cubic perovskite SrTiO$_3$, P$_{O}$ defect by r²SCAN with HSE06 band edges (remark: an unsure finite-size correction; the host's gap is unsure; this method missed its lab check) => transition level (5+/3+) above E$_v$ 2.52 eV, transition level (5+/3+) below E$_c$ 0.81 eV
GeSi$_3$ (No. 115), F$_{Ge}$ defect, chemically ordered alloy by HSE06 hybrid DFT (remark: a charge may not be stable; this method missed its lab check) => acceptor level (0/−) above E$_v$ 0.82 eV, acceptor level (0/−) below E$_c$ 0.10 eV
Hf_ad on free-standing ML 2H-MoSe$_2$ by r²SCAN+rVV10 (remark: such values missed their lab check) => double donor level (2+/+) above E$_v$ -0.32 eV, double donor level (2+/+) below E$_c$ 1.89 eV, (+2/+1) transition level referenced to vacuum -5.90 eV
an adatom of Mo on free-standing monolayer h-BN by r²SCAN+rVV10 (remark: the electrons may not be bound; such values missed their lab check) => acceptor level (0/−) above E$_v$ 5.23 eV, (0/-1) transition level referenced to vacuum -0.81 eV
Te vacancy (V_Te) in an unsupported 2H-MoTe$_2$ monolayer by dielectric-dependent range-separated hybrid r²SCAN (remark: the defect holds the carrier little better than the perfect sheet does; such values missed their lab check) => double acceptor level (−/2−) above E$_v$ 2.09 eV, double acceptor level (−/2−) below E$_c$ -0.19 eV, (-1/-2) transition level referenced to vacuum -3.31 eV
HfZrO4 (Pc), Ge on Hf's site, an ordered alloy, in its lowest form at each charge by HSE06 hybrid DFT (remark: not checked against measurements) => donor level (+/0) above E$_v$ 0.67 eV, pressure coefficient of ε(+1/0) − E$_V$ -8 meV/GPa, ∂(E$_{CBM}$ − ε(+1/0))/∂P 19 meV/GPa
beta-Si$_3$N$_4$ (No. 176), Cd$_{Si}$ defect, total magnetic moment 1 μB for q = -1 and 0 μB for q = -2 by HISS (remark: this method missed its lab check) => double acceptor level (−/2−) above E$_v$ 1.93 eV, double acceptor level (−/2−) below E$_c$ 4.69 eV
Al$_7$BN$_8$ (No. 8), Y$_{Al}$ defect, ordered alloy, Wyckoff position 4b, coordinated by 4 N at an average distance of 1.90 Å by r²SCAN with HSE06 band edges (remark: less sure for a partly filled d or f shell; the host's gap may be too narrow) => triple donor level (3+/2+) above E$_v$ 0.66 eV, triple donor level (3+/2+) below E$_c$ 4.43 eV
cross-layer O_SeV_Se complex in suspended monolayer 2H-WSe$_2$ by r²SCAN+rVV10 (remark: such values missed their lab check) => acceptor level (0/−) above E$_v$ 1.54 eV, acceptor level (0/−) below E$_c$ 0.16 eV, (0/-1) transition level referenced to vacuum -3.81 eV
GaN (gallium nitride), F$_{N}$–F$_{N}$, charge-state-specific ground-state geometry by r2SCAN meta-GGA (remark: the pair may not be bound; its two charges lie on unlike sites or axes; not checked against measurements) => transition level (4+/2+) above E$_v$ 0.75 eV, pressure coefficient of ε(+4/+2) − E$_V$ -16 meV/GPa, ∂(E$_{CBM}$ − ε(+4/+2))/∂P 52 meV/GPa
tungstenite (WS$_2$) (No. 194), Au$_{i}$ defect by r²SCAN+rVV10 with HSE06 band edges (remark: a lower state may be missing; spin-orbit coupling matters here, and is left out; less sure for a partly filled d or f shell; a charge may not be stable) => donor level (+/0) above E$_v$ 1.23 eV, donor level (+/0) below E$_c$ 0.35 eV, acceptor level (0/−) above E$_v$ 1.26 eV, acceptor level (0/−) below E$_c$ 0.32 eV
cristobalite-like GeSe$_2$ (No. 122), C$_{Ge}$ defect by DD-RSH-CAM (remark: the carriers may be the host's own) => transition level (0/2−) above E$_v$ 2.41 eV, transition level (0/2−) below E$_c$ 0.47 eV
substitutional H on the Se site in freestanding 1T-HfSe$_2$ monolayer by dielectric-dependent range-separated hybrid r²SCAN (remark: a shallow level, mostly set by the cell's size; depends on the cell's size; such values missed their lab check) => donor level (+/0) above E$_v$ 1.49 eV, donor level (+/0) below E$_c$ 0.57 eV, (+1/0) transition level referenced to vacuum -5.00 eV
3R-MoS$_2$, Al$_{i}$ defect by HSE06 + a hydrogenic model with r²SCAN's band mass (remark: a lower state may be missing; this method missed its lab check) => donor level (+/0) above E$_v$ 1.26 eV, donor level (+/0) below E$_c$ 0.08 eV
As$_2$Se$_3$ (No. 12), W$_{As}$ defect, 4i Wyckoff site, 6 Se neighbours, mean distance 2.68 Å by HSE06 hybrid DFT (remark: spin-orbit coupling matters here, and is left out; less sure for a partly filled d or f shell; a charge may not be stable; this method missed its lab check) => transition level (−/4−) above E$_v$ 0.97 eV, transition level (−/4−) below E$_c$ 0.05 eV
oxygen interstitial defect in a-In-Zn-O, In/Zn = 1/3, site optimized at q = 0 to a peroxide unit, with Zn neighbors 1.98, 2.04 and 2.42 Å from one O and 1.98 and 2.04 Å from the other by r2SCAN meta-GGA (remark: a learned potential made the glass; not checked against measurements, and a related check on crystals missed; one site in one model) => transition level (0/2−) above E$_v$ 0.77 eV
monoclinic HfO$_2$ (No. 14), Na$_{Hf}$ defect, total spin moment of 1 μB in the 0 charge state and 0 μB in the -1 charge state, with a metastable structure in the -1 charge state by HSE06 hybrid DFT => acceptor level (0/−) above E$_v$ 1.55 eV, acceptor level (0/−) below E$_c$ 4.17 eV
zinc-blende SiGe (No. 216), Ni$_{Si}$ defect, ordered alloy, total magnetic moment 2 μB for q = 0 and 1 μB for q = -1 by HSE06 hybrid DFT (remark: the same atoms are lower as another defect; the spin is unsure) => acceptor level (0/−) above E$_v$ 0.36 eV, acceptor level (0/−) below E$_c$ 0.73 eV
polar orthorhombic ZrO$_2$, Li$_{Zr}$ defect by HSE06 hybrid DFT (remark: a charge may not be stable; the host's gap may be too narrow) => donor level (+/0) above E$_v$ 1.06 eV, donor level (+/0) below E$_c$ 4.47 eV, acceptor level (0/−) above E$_v$ 1.20 eV, acceptor level (0/−) below E$_c$ 4.32 eV
monoclinic Ga$_2$O$_3$, Mg$_{Ga}$ defect, Ga sublattice position coordinated by 6 O atoms, mean separation 2.00 Å, total spin magnetization 1 μB (charge state 0), 0 μB (charge state -1) by HISS (remark: this level is far from its measurements; this method missed its lab check) => acceptor level (0/−) above E$_v$ 1.43 eV, acceptor level (0/−) below E$_c$ 3.96 eV; vs measured: Ga2O3 (β, C2/m): defect level above the valence band 1.05 eV (for Mg, acceptor, peak specific to Mg doping, approximate, PICTS)
3C-SiC (F-43m), interstitial Li by HSE06 + a hydrogenic model with r²SCAN's band mass (remark: a lower state may be missing; this method missed its lab check) => donor level (+/0) above E$_v$ 2.19 eV, donor level (+/0) below E$_c$ 0.04 eV
amorphous Na$_2$Si$_2$O$_5$ with one added Al atom, averaged over the lowest-energy site in each cell by PBEsol on r²SCAN geometries (remark: not checked against measurements; a learned potential made the glass; charge or spin leaves the guest in some cells; inside a band) => donor level (+/0) above E$_v$ 3.71 eV
alpha-quartz SiO$_2$ (No. 154), Cu$_{Si}$ defect, charge-state-specific ground-state geometry by r2SCAN meta-GGA (remark: not checked against measurements) => acceptor level (0/−) above E$_v$ 1.64 eV, pressure coefficient of ε(0/-1) − E$_V$ 33 meV/GPa, ∂(E$_{CBM}$ − ε(0/-1))/∂P 60 meV/GPa
vacancy of Zr in free-standing monolayer ZrNCl (β) by dielectric-dependent range-separated hybrid r²SCAN (remark: such values missed their lab check) => acceptor level (0/−) above E$_v$ 2.28 eV, acceptor level (0/−) below E$_c$ 1.61 eV, (0/-1) transition level referenced to vacuum -5.69 eV, double acceptor level (−/2−) above E$_v$ 3.01 eV, double acceptor level (−/2−) below E$_c$ 0.87 eV, (-1/-2) transition level referenced to vacuum -4.96 eV